DFT results

tetragonal TlAuSc₂ (P4/mmm) | optB88-vdW | elastic constant C13 72.82 GPa | elastic constant C33 98.79 GPa | elastic constant C44 41.57 GPa | Poisson's ratio (Hill average) 0.340 | longitudinal speed of sound in a polycrystal 3.591 km/s | transverse speed of sound in a polycrystal 1.770 km/s
tetragonal In₂CS (P4̄m2) | DFT (PBEsol) | elastic constant C13 67.05 GPa | elastic constant C33 125.9 GPa | elastic constant C44 42.46 GPa | Poisson's ratio (Hill average) 0.311 | longitudinal speed of sound in a polycrystal 4.932 km/s | transverse speed of sound in a polycrystal 2.581 km/s
K5AgO2Po (P4/mmm) | DFT (r2SCAN) | elastic constant C13 14.91 GPa | elastic constant C33 48.66 GPa | elastic constant C44 7.48 GPa | Poisson's ratio (Hill average) 0.298 | longitudinal speed of sound in a polycrystal 3.389 km/s | transverse speed of sound in a polycrystal 1.819 km/s
hexagonal Fe₃Mn (P6₃/mmc) | DFT (PBEsol) (remark: doubtful) | elastic constant C13 82.58 GPa | elastic constant C33 512.1 GPa | elastic constant C44 177.9 GPa | largest spin moment on one atom 1.132 μB | Poisson's ratio (Hill average) 0.194 | longitudinal speed of sound in a polycrystal 7.317 km/s
CuCoAl2 (P4/mmm) | DFT (PBEsol) | elastic constant C13 136.0 GPa | elastic constant C33 216.4 GPa | elastic constant C44 125.5 GPa | Poisson's ratio (Hill average) 0.306 | longitudinal speed of sound in a polycrystal 6.519 km/s | transverse speed of sound in a polycrystal 3.447 km/s
Mn2CoSi (I4/mmm) | DFT (LDA) | elastic constant C13 207.1 GPa | elastic constant C33 358.6 GPa | elastic constant C44 164.4 GPa | largest spin moment on one atom 2.382 μB | magnetocrystalline anisotropy (positive for an easy axis) -0.041 meV/atom | magnetocrystalline anisotropy per volume (positive for an easy axis) -0.626 MJ/m³
tetragonal AlPt₂Mg (P4/mmm) | DFT (r2SCAN) | elastic constant C13 129.6 GPa | elastic constant C33 223.1 GPa | elastic constant C44 81.89 GPa | Poisson's ratio (Hill average) 0.311 | longitudinal speed of sound in a polycrystal 4.561 km/s | transverse speed of sound in a polycrystal 2.389 km/s
tetragonal AlZn₂LiSe₄ (I4̄), on the lattice of LiCd2AlSe4 | DFT (r2SCAN) | elastic constant C13 19.66 GPa | elastic constant C33 52.52 GPa | elastic constant C44 28.86 GPa | Poisson's ratio (Hill average) 0.198 | longitudinal speed of sound in a polycrystal 3.975 km/s | transverse speed of sound in a polycrystal 2.441 km/s
hexagonal NaKRbP (P6₃mc) | DFT (LDA) | elastic constant C13 11.56 GPa | elastic constant C33 29.01 GPa | elastic constant C44 10.80 GPa | Poisson's ratio (Hill average) 0.256 | longitudinal speed of sound in a polycrystal 3.765 km/s | transverse speed of sound in a polycrystal 2.157 km/s
tetragonal MgNa₂SiS₄ (I4̄2m) | DFT (PBEsol) | elastic constant C13 15.30 GPa | elastic constant C33 114.4 GPa | elastic constant C44 8.30 GPa | Poisson's ratio (Hill average) 0.321 | longitudinal speed of sound in a polycrystal 4.757 km/s | transverse speed of sound in a polycrystal 2.442 km/s
tetragonal VGe₂ (I4/mmm) | hybrid DFT (HSE06) | elastic constant C13 80.31 GPa | elastic constant C33 308.1 GPa | elastic constant C44 159.5 GPa | Poisson's ratio (Hill average) 0.193 | longitudinal speed of sound in a polycrystal 6.424 km/s | transverse speed of sound in a polycrystal 3.963 km/s
hexagonal ordered Cs₀.₅Rb₀.₅LaO₂ (P6̄m2) | DFT (PBEsol) | elastic constant C13 32.27 GPa | elastic constant C33 105.7 GPa | elastic constant C44 17.32 GPa | median energy of the optical transitions 8.252 eV | Poisson's ratio (Hill average) 0.305 | longitudinal speed of sound in a polycrystal 4.415 km/s
tetragonal HfLi₄S₄ (I4̄2m) | DFT (r2SCAN) | elastic constant C13 17.20 GPa | elastic constant C33 32.03 GPa | elastic constant C44 12.80 GPa | Poisson's ratio (Hill average) 0.265 | longitudinal speed of sound in a polycrystal 4.053 km/s | transverse speed of sound in a polycrystal 2.293 km/s
rhombohedral Mn₄MgS₃Se₂ (R3m) | DFT (PBEsol) (remark: not the ground state) | elastic constant C13 32.61 GPa | elastic constant C33 73.32 GPa | elastic constant C44 12.22 GPa | largest spin moment on one atom 4.318 μB | Poisson's ratio (Hill average) 0.362 | longitudinal speed of sound in a polycrystal 4.235 km/s
trigonal HfLi₂Br₆ (P3̄1m) | r2SCAN+D3(BJ) | elastic constant C13 4.19 GPa | elastic constant C33 23.52 GPa | elastic constant C44 4.53 GPa | Poisson's ratio (Hill average) 0.253
LuFeC2 (P4/nmm) | DFT (PBEsol) | elastic constant C13 122.7 GPa | elastic constant C33 396.7 GPa | elastic constant C44 72.73 GPa | largest spin moment on one atom 0.808 μB | Poisson's ratio (Hill average) 0.288 | longitudinal speed of sound in a polycrystal 5.847 km/s
SrCaS2O8 (R-3) | DFT (r2SCAN) | elastic constant C13 42.81 GPa | elastic constant C33 72.76 GPa | elastic constant C44 42.20 GPa | Poisson's ratio (Hill average) 0.292 | longitudinal speed of sound in a polycrystal 5.336 km/s | transverse speed of sound in a polycrystal 2.889 km/s
tetragonal NiRu₄Nb₃ (I4/mmm) | DFT (PBEsol) | elastic constant C13 198.3 GPa | elastic constant C33 353.6 GPa | elastic constant C44 102.8 GPa | largest spin moment on one atom 0.213 μB | Poisson's ratio (Hill average) 0.344 | longitudinal speed of sound in a polycrystal 5.954 km/s
tetragonal Mg₃Co₂Mn (P4/mmm), on the lattice of MnCo2Tl3 | DFT (PBEsol) | elastic constant C13 22.49 GPa | elastic constant C33 39.21 GPa | elastic constant C44 50.10 GPa | largest spin moment on one atom 3.985 μB | Poisson's ratio (Hill average) 0.136 | longitudinal speed of sound in a polycrystal 3.799 km/s
tetragonal Al₂Rh₄FeMg (P4/mmm) | DFT (r2SCAN) | elastic constant C13 123.2 GPa | elastic constant C33 325.5 GPa | elastic constant C44 116.0 GPa | largest spin moment on one atom 3.439 μB | Poisson's ratio (Hill average) 0.260 | longitudinal speed of sound in a polycrystal 6.370 km/s
tetragonal Pd₉MnV₂ (P4/mmm) | DFT (r2SCAN) | elastic constant C13 141.3 GPa | elastic constant C33 228.2 GPa | elastic constant C44 102.8 GPa | largest spin moment on one atom 4.316 μB | Poisson's ratio (Hill average) 0.312 | longitudinal speed of sound in a polycrystal 5.069 km/s
Pd2CuSn (P4/mmm) | DFT (r2SCAN) | elastic constant C13 138.9 GPa | elastic constant C33 205.2 GPa | elastic constant C44 62.58 GPa | Poisson's ratio (Hill average) 0.356 | longitudinal speed of sound in a polycrystal 4.590 km/s | transverse speed of sound in a polycrystal 2.169 km/s
NiAs-type SnPt (P6₃/mmc) | DFT (PBEsol) | elastic constant C13 96.26 GPa | elastic constant C33 307.1 GPa | elastic constant C44 64.66 GPa | Poisson's ratio (Hill average) 0.354 | longitudinal speed of sound in a polycrystal 4.029 km/s | transverse speed of sound in a polycrystal 1.915 km/s
tetragonal CuBaPSe₄ (I4̄) | DFT (r2SCAN) | elastic constant C13 25.43 GPa | elastic constant C33 26.77 GPa | elastic constant C44 11.91 GPa | Poisson's ratio (Hill average) 0.342 | longitudinal speed of sound in a polycrystal 3.138 km/s | transverse speed of sound in a polycrystal 1.538 km/s
hexagonal ZnCaSi (P6̄m2) | DFT (LDA) | elastic constant C13 32.09 GPa | elastic constant C33 71.97 GPa | elastic constant C44 35.32 GPa | Poisson's ratio (Hill average) 0.221 | longitudinal speed of sound in a polycrystal 5.705 km/s | transverse speed of sound in a polycrystal 3.416 km/s
trigonal La₂CCl₂ (P3̄m1) | r2SCAN+D3(BJ) | elastic constant C13 15.47 GPa | elastic constant C33 33.89 GPa | elastic constant C44 10.35 GPa | Poisson's ratio (Hill average) 0.281
tetragonal NiPtGeSi (P4mm) | DFT (PBEsol) | elastic constant C13 136.4 GPa | elastic constant C33 365.4 GPa | elastic constant C44 72.44 GPa | Poisson's ratio (Hill average) 0.344
Ga2CS (I-42d), on the lattice of Al2CS | DFT (PBEsol) | elastic constant C13 99.96 GPa | elastic constant C33 184.9 GPa | elastic constant C44 94.16 GPa | Poisson's ratio (Hill average) 0.273 | longitudinal speed of sound in a polycrystal 6.608 km/s | transverse speed of sound in a polycrystal 3.693 km/s
tetragonal PbB₂Te₄ (I422) | DFT (PBEsol) | elastic constant C13 19.02 GPa | elastic constant C33 109.8 GPa | elastic constant C44 20.04 GPa | Poisson's ratio (Hill average) 0.267 | longitudinal speed of sound in a polycrystal 3.148 km/s | transverse speed of sound in a polycrystal 1.775 km/s
hexagonal PdYP (P6̄m2) | DFT (PBEsol) | elastic constant C13 73.03 GPa | elastic constant C33 150.8 GPa | elastic constant C44 53.87 GPa | Poisson's ratio (Hill average) 0.321 | longitudinal speed of sound in a polycrystal 5.343 km/s | transverse speed of sound in a polycrystal 2.743 km/s
rhombohedral BiInKCs (R3m) | DFT (r2SCAN) | elastic constant C13 7.42 GPa | elastic constant C33 14.76 GPa | elastic constant C44 10.06 GPa | Poisson's ratio (Hill average) 0.296 | longitudinal speed of sound in a polycrystal 1.907 km/s | transverse speed of sound in a polycrystal 1.028 km/s
trigonal PtVSe₂Te₂ (P3̄m1) | rVV10 | elastic constant C13 29.90 GPa | elastic constant C33 44.27 GPa | elastic constant C44 20.52 GPa | largest spin moment on one atom 1.477 μB | Poisson's ratio (Hill average) 0.322